Simulation summary

1. amorphous SiO2 with 4.1 OH per 100 Å² of surface, reaction O-H* + Hf(OiPr)4 → O-Hf(OiPr)3* + iPrOH (Hf(OiPr)4 = tetraisopropoxohafnium) at a full inhibitor layer of bis(dimethylamino)dimethylsilane (bound by SiMe2(NMe2)2 + H* → SiC4H12N* + C2H7N; 2.1 per nm²), less one molecule per cell,, 1.45 nm² cell: rev-vdW-DF2//r2SCAN+rVV10 (remark: not checked against measurements; an unconfirmed saddle; one patch of a glass that a learned potential made; the reference layer relaxed to a lower form; the slab has a lower form) transition-state energy relative to the separated reactants -0.75 eV, transition-state energy difference between the inhibited and uninhibited surfaces (inhibited − uninhibited, each at its best site) 0.42 eV
2. clean ruthenium (0001) surface, reaction [C4H9S]* + Hf(NO3)4 → NO3* + [C4H9S]Hf(NO3)3 at a full inhibitor layer of butanethiol (bound by BuSH → C4H9S* + ½ H2; 5.7 per nm²), less one molecule per cell,, 1.57 nm² cell: optB88-vdW//r2SCAN+rVV10 (remark: not checked against measurements; from a constrained structure, not a true saddle; the top may be a constrained point on the way into the layer) transition-state energy relative to the separated reactants -0.33 eV
3. amorphous Al2O3 with 7.2 OH per 100 Å² of surface, reaction Mo(CO)6 → Mo(CO)5* + CO at a full inhibitor layer of butylamine (bound by BuNH2 + OH* → C4H10N* + H2O; 3.6 per nm²), less one molecule per cell,, 1.11 nm² cell: HSE06-D3(BJ)//r2SCAN+rVV10 (remark: not checked against measurements; an unconfirmed saddle; one patch of a glass that a learned potential made; the slab has a lower form) transition-state energy relative to the separated reactants 0.42 eV, energy barrier with respect to the adsorbed state 1.13 eV
4. β-Si3N4(0001) with 6.0 OH and 6.0 NH per nm², reaction O-[C3H9Si]* + Ru(EtCp)2 → O-Ru(EtCp)* + [C3H9Si]EtCp (Ru(EtCp)2 = bis(ethylcyclopentadienyl)ruthenium) at a full inhibitor layer of (dimethylamino)trimethylsilane (bound by SiMe3(NMe2) + H* → SiC3H9* + C2H7N; 2.0 per nm²), 1.50 nm² cell: HSE06-D3(BJ)//r2SCAN+rVV10 (remark: not checked against measurements; from a constrained structure, not a true saddle; the slab has a lower form) transition-state energy relative to the separated reactants 4.86 eV, energy barrier with respect to the adsorbed state 5.55 eV
5. clean copper (111) surface, reaction Hf(NMe2)4 → C8H23HfN4* + H* (by C-H scission; Hf(NMe2)4 = tetrakis(dimethylamido)hafnium) at a full inhibitor layer of butylamine (bound by BuNH2 → C4H10N* + ½ H2; 6.1 per nm²), less one molecule per cell,, 1.48 nm² cell: r2SCAN+rVV10 (remark: not checked against measurements) transition-state energy relative to the separated reactants 1.96 eV, energy barrier with respect to the adsorbed state 2.60 eV
6. bare W(110), reaction Mo(PhEt)2 → C16H19Mo* + H* (by C-H scission; Mo(PhEt)2 = bis(ethylbenzene)molybdenum) at a full inhibitor layer of trimethoxy(propyl)silane (bound by Si(nPr)(OMe)3 → SiC5H13O2* + CH2O* + ½ H2; 2.0 per nm²), less one molecule per cell,, 1.48 nm² cell: r2SCAN+rVV10 (remark: not checked against measurements; from a constrained structure, not a true saddle; the reference layer relaxed to a lower form) transition-state energy relative to the separated reactants -1.75 eV, energy barrier with respect to the adsorbed state 0.01 eV, transition-state energy difference between the inhibited and uninhibited surfaces (inhibited − uninhibited, each at its best site) 2.15 eV
7. amorphous TiO2 with 4.1 OH per nm², reaction [C2H5O]* + Ru(EtCp)2 → EtCp* + [C2H5O]Ru(EtCp) (Ru(EtCp)2 = bis(ethylcyclopentadienyl)ruthenium) at a full inhibitor layer of ethanol (bound by EtOH + OH* → C2H5O* + H2O; 4.1 per nm²), less one molecule per cell,, 1.46 nm² cell: optB88-vdW//r2SCAN+rVV10 (remark: not checked against measurements; from a constrained structure, not a true saddle; one patch of a glass that a learned potential made; the constraint may raise the top; the products lie above the transition state) transition-state energy relative to the separated reactants 1.56 eV
8. pristine TiN(100), reaction [C2H6N]* + Ru(PhEt)(Et-chd) → [C2H6N]Ru(PhEt)* + Et-chd (Ru(PhEt)(Et-chd) = (1-ethyl-1,4-cyclohexadiene)(ethylbenzene)ruthenium) at a full inhibitor layer of bis(dimethylamino)dimethylsilane (bound by SiMe2(NMe2)2 → SiC4H12N* + C2H6N*; 1.1 per nm²), less one molecule per cell,, 1.78 nm² cell: optB88-vdW//r2SCAN+rVV10 (remark: not checked against measurements; from a constrained structure, not a true saddle; its electronic state is in doubt) transition-state energy relative to the separated reactants 2.31 eV, energy barrier with respect to the adsorbed state 3.65 eV
9. silicon-rich a-SiN:H ([H] = 13 at.%, cell composition Si52N56H16), reaction Si-Si + HF → Si-F + H-Si of one molecule with one Si-Si bond, lowest found in a search over such bonds: r2SCAN on r2SCAN+rVV10 geometries (remark: barely checked against measurements; the glass is a bond-switching model; probably about 0.2 eV too low, to judge by coupled cluster on molecules) transition state energy ETS (referenced to the free gas and pristine glass) 0.36 eV
10. hydroxylated m-ZrO2(-111) with 4.5 × 10¹⁴ bridging OH/cm², reaction O-H* + Hf(NMe2)4 → O-Hf(NMe2)3* + HNMe2 (Hf(NMe2)4 = tetrakis(dimethylamido)hafnium) at a full inhibitor layer of trimethoxy(propyl)silane (bound by Si(nPr)(OMe)3 + H* → SiC5H13O2* + CH4O; 2.3 per nm²), less one molecule per cell,, 1.33 nm² cell: rev-vdW-DF2//r2SCAN+rVV10 (remark: not checked against measurements) transition-state energy relative to the separated reactants -1.39 eV, energy barrier with respect to the adsorbed state 0.24 eV, transition-state energy difference between the inhibited and uninhibited surfaces (inhibited − uninhibited, each at its best site) 0.50 eV, reaction energy from the separated reactants to the adsorbed products -2.15 eV, ΔE_rxn (separated reactants → separated products) -2.39 eV
11. amorphous phosphosilicate with a 1:8 phosphorus-to-silicon atom ratio (represented by Si32P4O74), reaction P=O + H2O → P(OH)-OH of one molecule with one P=O bond, at one 1.45 Å bond picked as typical, with the attacked P bonded to O at 1.45, O at 1.57, O at 1.57 and O at 1.58 Å, and the double bond's O to 1 P: rev-vdW-DF2 on r2SCAN+rVV10 geometries (remark: barely checked against measurements; the glass is a bond-switching model; probably about 0.2 eV too low, to judge by coupled cluster on molecules) transition state energy ETS (referenced to the free gas and pristine glass) 1.06 eV, activation energy Ea from the lowest-energy pre-reaction state at the bond 1.42 eV
12. amorphous HfO2 with 6.7 OH per 100 Å² of surface, reaction MoCl5 → MoCl4* + Cl* at a full inhibitor layer of aniline (bound by aniline + OH* → C6H6N* + H2O; 4.2 per nm²), less one molecule per cell,, 1.19 nm² cell: HSE06-D3(BJ)//r2SCAN+rVV10 (remark: not checked against measurements; from a constrained structure, not a true saddle; one patch of a glass that a learned potential made) transition-state energy relative to the separated reactants -1.56 eV, energy barrier with respect to the adsorbed state 0.42 eV, transition-state energy difference between the inhibited and uninhibited surfaces (inhibited − uninhibited, each at its best site) 1.33 eV